Calculated properties

AuAg2S2 in I4/mmm
functional: MACE-MPA-0 (machine-learned potential)
shear modulus (Hill average): 9.35 GPa
Young's modulus (Hill average): 26.02 GPa
elastic constant C11: 92.25 GPa
elastic constant C12: 64.66 GPa
elastic constant C13: 9.00 GPa
elastic constant C33: 52.22 GPa

Pd8GaTe2 in P-1
functional: PET-OMAD-S (machine-learned potential)
shear modulus (Hill average): 30.37 GPa
Young's modulus (Hill average): 85.49 GPa
Poisson's ratio (Hill average): 0.407
longitudinal speed of sound in a polycrystal: 4.232 km/s
transverse speed of sound in a polycrystal: 1.672 km/s
elastic Debye temperature: 222.3 K